Simulation summary

Within r2SCAN+U, orthorhombic iron uranate (FeUO4) in Pca2_1 is found to have an average spin moment per Fe atom including induced moments of 4 Bohr magnetons. Within DFT-r2SCAN, orthorhombic Ba2AlSi in Amm2 is found to have a Ba 5p PDOS per atom integrated over occupied states of 6.0, an occupied Ba 5p band center relative to the Fermi level of -14.06 eV, an Al 3p PDOS per atom integrated over occupied states of 2.7, an occupied Al 3p band center relative to the Fermi level of -1.96 eV, a Si 3p PDOS per atom integrated over occupied states of 3.8 and an occupied Si 3p band center relative to the Fermi level of -1.74 eV. Within r2SCAN+rVV10 shifted to the HSE06 gap, orthorhombic ordered Rb1.5Na0.5Te in Ibam is found to have a refractive index in the long-wavelength limit of 1.99, a clamped-ion dielectric permittivity ε(∞) of 3.94, a n at 589 nm of 2.13, a long-wavelength refractive-index anisotropy of 0.025, an optical birefringence at 589 nm of 0.030 and a photon energy at which the direct absorption coefficient reaches 1 μm⁻¹ of 2.76 eV. tetragonal Ag3Au4Sn in I4/mmm was studied in DFT-r2SCAN, where its plasma frequency equals 6.62 eV, its RMS Fermi velocity equals 11.0 ×10⁵ m/s, its bulk resistivity × electron mean free path equals 13.1 ×10⁻¹⁶ Ω m², its minimum plasma energy ħω_p equals 5.45 eV, its Drude plasma energy (maximum over directions) equals 7.14 eV and its product of resistivity and electron mean free path along the most favourable axis equals 11.3 ×10⁻¹⁶ Ω m². Within DFT-r2SCAN, Cs3Bi(PO4)2 in P-3m1 is found to have an electronic band gap at the r2SCAN level without SOC of 4.24 eV. Within DFT-r2SCAN, TlPb2AlF8 in P-1 is found to have a ΔE_hull of 44 meV per atom, an atomization energy per atom of 4.39 eV atom⁻¹, a ρ of 7.00 g/cc and a formation enthalpy with spin-orbit coupling of -2.789 eV atom⁻¹. Within r2SCAN+rVV10 shifted to the HSE06 gap, triclinic Ca5Sn3S11 in P-1 is found to have a photon energy at which the direct absorption coefficient reaches 1 μm⁻¹ of 3.14 eV, a computed energy difference ΔE (absorption onset minus band gap) of 0.09 eV, a photon energy at which the direct absorption coefficient reaches 10 μm⁻¹ of 3.49 eV, an α_dir(589 nm) of 0.00 per μm and an ideal solar cell efficiency η (thickness L = 0.5 μm, direct absorption) of 3.3 %. Within DFT-r2SCAN, tetragonal Sr2ZnGa7 in P-4m2 is found to have a shear modulus G of 27.6 GPa, a Young modulus of 71.5 GPa, a Poisson's ratio ν of 0.30, a ρ of 5.86 g/cc, a B of 58.2 GPa and an elastic anisotropy (universal index) of 0.21. AuNbF10 in P-1 was studied in r2SCAN+rVV10, where its CBM effective mass equals 9.60 m_0. Within DFT-r2SCAN, monoclinic Ca2Ru2BP2 in C2/m is found to have a CIE L* of 68, a CIELAB a* of 3, a b* of -3 and a C* value in CIELAB color space of 4. orthorhombic Rh2IrPt in Pmmm was studied in DFT-r2SCAN, where its plasma frequency equals 7.92 eV, its RMS Fermi velocity equals 5.61 ×10⁵ m/s, its bulk resistivity × electron mean free path equals 4.72 ×10⁻¹⁶ Ω m², its minimum plasma energy ħω_p equals 7.21 eV, its Drude plasma energy (maximum over directions) equals 8.40 eV and its product of resistivity and electron mean free path along the most favourable axis equals 4.40 ×10⁻¹⁶ Ω m². Within DFT-r2SCAN, tetragonal HfNi2Ga5 in I4/mmm is found to have a Hf-5d N(EF) per eV per Hf atom of 0.53, a Ni-3d N(EF) per eV per Ni atom of 0.45, a Ga-4s N(EF) per eV per Ga atom of 0.027 and a Ga-4p N(EF) per eV per Ga atom of 0.15. Within DFT-r2SCAN, rhombohedral Co2Sn3 in R-3c is found to have an average spin moment per Co atom including induced moments of 0.82 Bohr magnetons. orthorhombic AuHI in Fmmm was studied in r2SCAN+rVV10 shifted to the HSE06 gap, where its computed energy difference ΔE (absorption onset minus band gap) equals 0.85 eV, its photon energy at which the direct absorption coefficient reaches 10 μm⁻¹ equals 3.22 eV, its α_dir(589 nm) equals 0.00 per μm and its ideal solar cell efficiency η (thickness L = 0.5 μm, direct absorption) equals 2.9 %. Within r2SCAN+rVV10, hexagonal silver iodide (AgI) in P6_3mc is found to have an electron effective mass for density of states calculations of 0.25 m_0, a 300 K effective density of conduction-band states NC of 3.2e+18 cm⁻³, a ΔE to next CB of 1.15 eV, a mh of 1.8 m_0, a density-of-states mass md* for holes of 3.6 m_0 and a valence-band effective DOS at 300 K of 1.7e+20 cm⁻³. Within r2SCAN+rVV10, BeGa2I4 in Cm is found to have a V/N of 34.3 Å3/atom.